Relaxed structures from a DFT study of interstitial Ge at the 30° Shockley partial in Si (Fd-3m)

They can include metastable forms and reference structures, such as a clean host or a free molecule. Learned potentials proposed many of the starting structures, and made any amorphous part.

The defect in the perfect supercell (GeSi576, charge +1, net moment 1 μB), relaxed in r2SCAN:
577
Lattice="20.0042 -18.8602 0 20.0042 18.8602 0 0 0 15.3993" pbc="T T T"
Si 22.227 -15.716 -0.001
Si 24.449 -12.573 0
Si 24.442 -10.215 0
Si 26.663 -9.428 0.004
Si 8.889 -6.285 -0.001
Si 28.883 -6.257 0.001
Si 8.889 -3.928 -0.001
Si 15.558 -3.931 -0.001
Si 35.563 -3.925 0.005
Si 4.444 -3.142 -0.001
Si 11.112 -3.145 -0.001
Si 17.781 -3.147 -0.001
Si 31.091 -3.101 0.032
Si 4.444 -0.785 -0.001
Si 11.112 -0.789 0.001
Si 17.783 -0.791 0.001
Si 31.11 -0.748 0
Si 0.001 0.002 -0.001
Si 6.667 -0.002 0
Si 13.336 -0.007 0.001
Si 20.004 -0.002 -0.001
Si 13.338 2.35 0.004
Si 6.666 2.355 0
Si 20.006 2.355 0.002
Si 8.89 3.136 0.002
Si 15.564 3.124 0.007
Si 22.227 3.144 0
Si 8.887 5.493 0.004
Si 15.572 5.478 0.018
Si 22.229 5.501 0.002
Si 11.118 6.255 0.012
Si 17.789 6.277 0.008
Si 24.45 6.29 -0.001
Si 11.129 8.611 0.042
Si 17.796 8.634 0.014
Si 24.451 8.647 0.001
Si 20.013 9.429 0.006
Si 26.673 9.435 -0.001
Si 20.006 11.786 0.001
Si 26.671 11.791 -0.001
Si 15.616 12.575 0.011
Si 22.227 12.575 -0.001
Si 22.226 14.932 -0.001
Si 17.785 15.718 0.001
Si 13.433 9.282 0.171
Si 13.484 11.664 0.235
Si 18.893 -15.715 1.923
Si 18.892 -13.357 1.923
Si 25.558 -13.362 1.924
Si 14.447 -12.569 1.923
Si 21.115 -12.573 1.923
Si 14.446 -10.212 1.923
Si 21.111 -10.216 1.923
Si 27.778 -10.222 1.924
Si 10.002 -9.426 1.923
Si 16.669 -9.429 1.923
Si 23.333 -9.429 1.924
Si 10 -7.07 1.923
Si 16.667 -7.072 1.923
Si 23.334 -7.072 1.917
Si 29.999 -7.084 1.91
Si 12.223 -6.286 1.923
Si 18.889 -6.288 1.921
Si 25.556 -6.282 1.914
Si 5.555 -3.927 1.924
Si 12.223 -3.93 1.924
Si 18.891 -3.931 1.923
Si 25.555 -3.924 1.918
Si 32.235 -3.924 1.92
Si 7.778 -3.144 1.924
Si 14.446 -3.147 1.924
Si 21.113 -3.143 1.921
Si 27.774 -3.129 1.924
Si 34.454 -3.136 1.926
Si 1.111 -0.784 1.924
Si 7.777 -0.788 1.925
Si 14.447 -0.79 1.926
Si 21.114 -0.786 1.923
Si 27.779 -0.772 1.92
Si 34.452 -0.778 1.921
Si 3.334 0.001 1.924
Si 10 -0.006 1.926
Si 16.672 -0.01 1.927
Si 23.335 0.003 1.921
Si 29.997 0.023 1.925
Si 36.675 0.004 1.923
Si 16.676 2.344 1.934
Si 3.333 2.358 1.924
Si 10.001 2.35 1.928
Si 23.338 2.36 1.924
Si 30.002 2.377 1.923
Si 36.674 2.362 1.922
Si 5.556 3.142 1.925
Si 12.226 3.125 1.933
Si 18.895 3.137 1.929
Si 25.559 3.149 1.922
Si 32.228 3.153 1.922
Si 12.232 5.479 1.942
Si 18.9 5.494 1.933
Si 25.561 5.506 1.924
Si 32.229 5.509 1.922
Si 7.778 6.281 1.927
Si 21.12 6.285 1.928
Si 27.782 6.294 1.923
Si 21.123 8.643 1.931
Si 27.783 8.65 1.924
Si 9.999 9.419 1.94
Si 23.342 9.432 1.926
Si 16.698 11.779 1.945
Si 23.339 11.789 1.925
Si 18.914 12.571 1.937
Si 25.56 12.576 1.923
Si 18.896 14.93 1.927
Si 21.117 15.718 1.925
Si 32.211 -6.284 1.955
Si 14.476 6.198 1.975
Si 16.706 9.417 1.951
Si 14.532 8.528 2.069
Si 20.003 -16.501 3.848
Si 22.226 -15.716 3.849
Si 15.558 -13.356 3.847
Si 22.225 -13.359 3.848
Si 17.781 -12.572 3.847
Si 24.448 -12.574 3.849
Si 11.113 -10.211 3.848
Si 17.779 -10.215 3.847
Si 24.446 -10.217 3.847
Si 13.335 -9.427 3.848
Si 20.001 -9.43 3.847
Si 26.669 -9.431 3.848
Si 13.333 -7.071 3.848
Si 20 -7.074 3.845
Si 26.665 -7.073 3.837
Si 8.889 -6.285 3.849
Si 15.555 -6.287 3.847
Si 22.222 -6.286 3.842
Si 28.886 -6.284 3.832
Si 8.889 -3.929 3.849
Si 15.557 -3.931 3.849
Si 22.223 -3.929 3.845
Si 28.892 -3.926 3.84
Si 35.566 -3.928 3.849
Si 4.446 -3.141 3.85
Si 11.112 -3.146 3.85
Si 17.78 -3.148 3.849
Si 24.444 -3.139 3.844
Si 31.114 -3.138 3.842
Si 4.445 -0.785 3.849
Si 24.446 -0.782 3.845
Si 31.116 -0.777 3.839
Si 37.786 -0.783 3.847
Si 0 0.002 3.848
Si 6.667 -0.001 3.85
Si 20.003 -0.002 3.849
Si 26.666 0.009 3.845
Si 33.339 0.007 3.845
Si 6.667 2.356 3.85
Si 26.67 2.366 3.847
Si 33.339 2.364 3.845
Si 22.227 3.144 3.85
Si 35.563 3.147 3.847
Si 28.89 3.157 3.847
Si 28.893 5.512 3.848
Si 24.45 6.291 3.849
Si 31.117 6.293 3.847
Si 26.673 9.436 3.848
Si 26.671 11.792 3.849
Si 17.784 15.719 3.849
Si 11.112 -0.79 3.851
Si 17.783 -0.793 3.852
Si 13.336 -0.01 3.853
Si 13.34 2.344 3.858
Si 20.006 2.354 3.853
Si 8.89 3.139 3.852
Si 15.571 3.103 3.873
Si 15.585 5.448 3.893
Si 8.89 5.496 3.852
Si 22.23 5.501 3.853
Si 11.114 6.276 3.858
Si 17.793 6.274 3.863
Si 11.117 8.633 3.861
Si 17.808 8.633 3.874
Si 24.453 8.648 3.851
Si 13.339 9.416 3.889
Si 20.023 9.427 3.863
Si 13.343 11.779 3.853
Si 20.02 11.785 3.86
Si 15.563 12.575 3.851
Si 22.237 12.576 3.854
Si 22.228 14.933 3.85
Si 18.892 -15.715 5.772
Si 18.892 -13.358 5.772
Si 25.559 -13.361 5.774
Si 14.447 -12.57 5.771
Si 21.114 -12.573 5.772
Si 14.446 -10.213 5.772
Si 21.112 -10.217 5.771
Si 27.781 -10.219 5.773
Si 10.002 -9.425 5.773
Si 16.668 -9.429 5.772
Si 23.334 -9.43 5.77
Si 10 -7.069 5.774
Si 16.665 -7.073 5.771
Si 23.33 -7.073 5.766
Si 30.001 -7.075 5.754
Si 12.223 -6.286 5.774
Si 18.886 -6.288 5.768
Si 25.551 -6.284 5.759
Si 32.221 -6.283 5.752
Si 5.556 -3.927 5.775
Si 12.223 -3.93 5.775
Si 18.891 -3.932 5.773
Si 25.556 -3.926 5.766
Si 32.228 -3.924 5.766
Si 7.779 -3.143 5.774
Si 14.446 -3.148 5.775
Si 21.112 -3.143 5.77
Si 27.778 -3.138 5.764
Si 34.45 -3.137 5.769
Si 1.111 -0.784 5.773
Si 7.779 -0.786 5.775
Si 14.448 -0.793 5.778
Si 21.113 -0.786 5.773
Si 27.78 -0.78 5.766
Si 34.451 -0.78 5.769
Si 3.334 0.001 5.774
Si 10.002 -0.003 5.776
Si 16.675 -0.019 5.783
Si 23.334 0.004 5.769
Si 30.001 0.011 5.761
Si 36.674 0.004 5.771
Si 16.681 2.333 5.793
Si 3.333 2.358 5.773
Si 10.002 2.354 5.777
Si 23.337 2.36 5.773
Si 30.004 2.368 5.767
Si 36.674 2.362 5.771
Si 5.556 3.142 5.774
Si 12.226 3.135 5.779
Si 18.897 3.136 5.781
Si 25.557 3.151 5.771
Si 32.227 3.151 5.769
Si 12.228 5.491 5.781
Si 18.902 5.494 5.786
Si 25.561 5.507 5.774
Si 32.228 5.507 5.771
Si 7.778 6.284 5.775
Si 14.452 6.272 5.79
Si 21.122 6.285 5.781
Si 27.78 6.299 5.77
Si 14.457 8.631 5.803
Si 21.13 8.642 5.785
Si 27.783 8.654 5.773
Si 9.999 9.428 5.776
Si 16.677 9.428 5.785
Si 23.348 9.433 5.779
Si 16.677 11.786 5.775
Si 23.343 11.789 5.779
Si 18.898 12.575 5.776
Si 25.564 12.577 5.777
Si 18.894 14.933 5.774
Si 21.117 15.719 5.774
Si 20.003 -16.5 7.697
Si 22.226 -15.716 7.698
Si 15.558 -13.355 7.696
Si 22.225 -13.359 7.697
Si 17.781 -12.572 7.697
Si 24.447 -12.574 7.697
Si 11.113 -10.21 7.697
Si 17.779 -10.215 7.696
Si 24.444 -10.217 7.695
Si 13.336 -9.427 7.697
Si 20.001 -9.431 7.696
Si 26.665 -9.43 7.694
Si 13.334 -7.071 7.698
Si 19.993 -7.074 7.692
Si 26.657 -7.073 7.682
Si 8.891 -6.284 7.7
Si 15.557 -6.288 7.698
Si 22.211 -6.285 7.685
Si 28.877 -6.282 7.669
Si 8.89 -3.928 7.7
Si 15.558 -3.932 7.7
Si 22.222 -3.928 7.694
Si 28.89 -3.923 7.688
Si 35.564 -3.924 7.692
Si 17.782 -3.152 7.701
Si 4.445 -3.141 7.699
Si 11.113 -3.144 7.7
Si 24.443 -3.138 7.689
Si 31.109 -3.126 7.683
Si 4.445 -0.784 7.699
Si 11.113 -0.787 7.7
Si 17.785 -0.797 7.706
Si 24.445 -0.781 7.692
Si 31.113 -0.768 7.685
Si 37.786 -0.781 7.696
Si 0 0.003 7.697
Si 6.668 0 7.699
Si 13.336 -0.006 7.702
Si 20.004 -0.004 7.7
Si 26.665 0.01 7.687
Si 33.337 0.01 7.691
Si 6.667 2.357 7.699
Si 13.338 2.351 7.704
Si 20.008 2.353 7.704
Si 26.669 2.367 7.693
Si 33.339 2.367 7.694
Si 8.89 3.14 7.7
Si 15.562 3.132 7.708
Si 22.228 3.143 7.701
Si 35.563 3.149 7.696
Si 28.888 3.163 7.685
Si 8.889 5.498 7.7
Si 15.566 5.49 7.712
Si 22.232 5.5 7.704
Si 28.892 5.516 7.692
Si 11.113 6.28 7.702
Si 17.786 6.284 7.707
Si 24.452 6.29 7.7
Si 31.117 6.294 7.695
Si 11.115 8.637 7.698
Si 17.793 8.642 7.706
Si 24.455 8.647 7.703
Si 13.335 9.426 7.713
Si 20.013 9.431 7.704
Si 26.675 9.435 7.701
Si 13.341 11.783 7.651
Si 20.005 11.788 7.702
Si 26.673 11.792 7.701
Si 15.559 12.579 7.693
Si 22.228 12.576 7.702
Si 22.227 14.933 7.699
Si 17.782 15.721 7.697
Si 32.19 -6.259 9.524
Si 18.893 -15.714 9.622
Si 18.892 -13.357 9.622
Si 25.557 -13.361 9.623
Si 14.448 -12.568 9.621
Si 21.114 -12.573 9.622
Si 14.447 -10.212 9.622
Si 21.111 -10.217 9.621
Si 27.773 -10.221 9.62
Si 10.003 -9.426 9.623
Si 16.67 -9.429 9.622
Si 23.332 -9.43 9.619
Si 10.002 -7.07 9.624
Si 16.668 -7.073 9.623
Si 23.313 -7.073 9.608
Si 29.983 -7.083 9.586
Si 12.224 -6.286 9.623
Si 18.89 -6.29 9.622
Si 25.525 -6.279 9.591
Si 5.555 -3.927 9.624
Si 12.224 -3.929 9.624
Si 18.892 -3.934 9.624
Si 25.552 -3.922 9.614
Si 32.223 -3.901 9.61
Si 7.778 -3.142 9.624
Si 14.447 -3.146 9.624
Si 21.113 -3.144 9.62
Si 27.773 -3.126 9.607
Si 34.449 -3.129 9.61
Si 1.111 -0.783 9.622
Si 7.778 -0.786 9.624
Si 14.448 -0.79 9.626
Si 21.116 -0.787 9.624
Si 27.776 -0.769 9.611
Si 34.45 -0.772 9.616
Si 3.334 0.001 9.623
Si 10.001 -0.002 9.625
Si 16.671 -0.007 9.627
Si 23.336 0.002 9.62
Si 29.989 0.041 9.592
Si 36.675 0.007 9.62
Si 16.674 2.35 9.631
Si 3.333 2.358 9.623
Si 10.001 2.355 9.626
Si 23.339 2.359 9.624
Si 29.998 2.389 9.608
Si 36.674 2.364 9.621
Si 5.555 3.142 9.624
Si 12.226 3.136 9.627
Si 18.895 3.139 9.628
Si 25.56 3.149 9.621
Si 32.228 3.155 9.617
Si 12.227 5.494 9.625
Si 18.898 5.497 9.629
Si 25.562 5.505 9.624
Si 32.229 5.51 9.62
Si 7.776 6.283 9.623
Si 14.451 6.275 9.635
Si 21.119 6.286 9.628
Si 27.784 6.294 9.622
Si 14.471 8.634 9.621
Si 21.12 8.644 9.629
Si 27.785 8.65 9.624
Si 9.991 9.42 9.613
Si 16.683 9.431 9.629
Si 23.341 9.433 9.627
Si 16.668 11.789 9.62
Si 23.339 11.79 9.625
Si 18.892 12.578 9.626
Si 25.561 12.577 9.625
Si 18.894 14.935 9.621
Si 21.117 15.72 9.623
Si 13.354 11.824 11.391
Si 20.004 -16.498 11.547
Si 22.227 -15.716 11.548
Si 15.56 -13.351 11.546
Si 22.225 -13.359 11.547
Si 17.783 -12.57 11.547
Si 24.448 -12.575 11.547
Si 11.114 -10.211 11.548
Si 17.781 -10.214 11.547
Si 24.442 -10.218 11.545
Si 13.336 -9.428 11.548
Si 20.003 -9.43 11.547
Si 26.662 -9.43 11.541
Si 13.335 -7.071 11.548
Si 20 -7.074 11.547
Si 26.611 -7.073 11.514
Si 8.89 -6.285 11.549
Si 15.557 -6.287 11.548
Si 22.22 -6.285 11.543
Si 28.813 -6.259 11.459
Si 8.889 -3.928 11.549
Si 15.558 -3.931 11.549
Si 22.223 -3.928 11.545
Si 28.885 -3.901 11.534
Si 35.569 -3.903 11.535
Si 4.444 -3.142 11.549
Si 11.112 -3.144 11.549
Si 17.781 -3.147 11.548
Si 24.443 -3.138 11.541
Si 31.093 -3.059 11.507
Si 4.444 -0.785 11.548
Si 11.113 -0.788 11.55
Si 24.447 -0.781 11.545
Si 37.788 -0.774 11.545
Si 31.099 -0.716 11.514
Si 0.003 0.006 11.547
Si 6.667 -0.001 11.549
Si 20.004 -0.002 11.549
Si 26.667 0.01 11.541
Si 33.339 0.019 11.538
Si 6.665 2.356 11.549
Si 26.671 2.366 11.545
Si 33.341 2.374 11.544
Si 22.227 3.144 11.549
Si 28.892 3.155 11.543
Si 35.565 3.153 11.545
Si 8.885 5.496 11.549
Si 28.894 5.511 11.547
Si 11.11 6.27 11.548
Si 24.451 6.29 11.549
Si 31.118 6.293 11.546
Si 11.103 8.626 11.536
Si 26.673 9.435 11.549
Si 20.006 11.787 11.549
Si 26.672 11.791 11.549
Si 15.572 12.604 11.549
Si 22.228 12.576 11.549
Si 22.226 14.933 11.549
Si 17.79 15.729 11.547
Si 17.783 -0.791 11.551
Si 13.336 -0.005 11.551
Si 13.337 2.352 11.552
Si 20.006 2.355 11.551
Si 8.889 3.138 11.551
Si 15.561 3.133 11.555
Si 15.567 5.49 11.556
Si 22.23 5.501 11.551
Si 17.787 6.281 11.555
Si 17.789 8.637 11.553
Si 24.452 8.647 11.55
Si 13.343 9.412 11.564
Si 20.009 9.43 11.554
Si 31.898 -5.886 12.91
Si 29.852 -7.038 13.4
Si 18.897 -15.709 13.473
Si 18.894 -13.353 13.472
Si 25.557 -13.362 13.474
Si 14.448 -12.569 13.472
Si 21.117 -12.571 13.473
Si 14.447 -10.212 13.472
Si 21.114 -10.215 13.472
Si 27.755 -10.223 13.479
Si 10.002 -9.426 13.473
Si 16.67 -9.429 13.472
Si 23.336 -9.428 13.471
Si 10.001 -7.07 13.473
Si 16.668 -7.072 13.472
Si 23.329 -7.071 13.469
Si 12.223 -6.286 13.473
Si 18.89 -6.288 13.471
Si 25.549 -6.28 13.461
Si 5.555 -3.928 13.473
Si 12.223 -3.929 13.474
Si 18.892 -3.931 13.473
Si 25.552 -3.923 13.466
Si 32.229 -3.691 13.47
Si 7.778 -3.143 13.474
Si 14.447 -3.146 13.474
Si 21.113 -3.143 13.471
Si 27.771 -3.129 13.461
Si 34.497 -3.103 13.471
Si 1.11 -0.785 13.473
Si 7.778 -0.787 13.474
Si 14.448 -0.79 13.475
Si 21.115 -0.786 13.473
Si 27.778 -0.772 13.466
Si 34.46 -0.75 13.468
Si 3.333 0 13.473
Si 10.001 -0.004 13.475
Si 16.671 -0.008 13.475
Si 23.336 0.003 13.47
Si 29.998 0.02 13.464
Si 36.685 0.019 13.471
Si 16.674 2.348 13.479
Si 3.332 2.357 13.473
Si 10.001 2.353 13.475
Si 23.338 2.36 13.473
Si 30.003 2.375 13.47
Si 36.679 2.373 13.472
Si 5.555 3.14 13.474
Si 12.225 3.133 13.478
Si 18.895 3.139 13.477
Si 25.559 3.149 13.471
Si 32.228 3.152 13.47
Si 12.225 5.49 13.477
Si 18.898 5.496 13.479
Si 25.561 5.506 13.473
Si 32.229 5.509 13.472
Si 7.777 6.279 13.475
Si 14.456 6.253 13.489
Si 21.119 6.286 13.477
Si 27.783 6.294 13.472
Si 14.479 8.608 13.516
Si 21.12 8.643 13.478
Si 27.784 8.65 13.473
Si 10 9.414 13.483
Si 16.688 9.418 13.486
Si 23.341 9.432 13.475
Si 16.673 11.776 13.468
Si 23.339 11.789 13.474
Si 18.895 12.574 13.472
Si 25.561 12.576 13.473
Si 18.892 14.932 13.473
Si 21.115 15.718 13.474
Ge 12.351 10.777 13.684
Si 20.004 -16.5 15.398
Si 15.559 -13.353 15.397
Si 22.226 -13.359 15.398
Si 17.782 -12.57 15.397
Si 11.113 -10.211 15.397
Si 17.78 -10.214 15.397
Si 13.336 -9.427 15.397
Si 20.003 -9.43 15.397
Si 13.334 -7.071 15.398
Si 20 -7.073 15.396
Si 26.664 -7.07 15.384
Si 15.557 -6.287 15.397
Si 22.221 -6.285 15.394
Si 22.223 -3.928 15.395
Si 28.879 -3.903 15.391
Si 24.445 -3.139 15.393
Si 24.447 -0.781 15.395
Si 37.785 -0.782 15.397
Si 26.667 0.008 15.394
Si 33.341 0.014 15.398
Si 26.67 2.365 15.396
Si 33.34 2.37 15.396
Si 28.891 3.155 15.396
Si 35.564 3.151 15.397
Si 28.893 5.511 15.397
Si 31.117 6.293 15.397
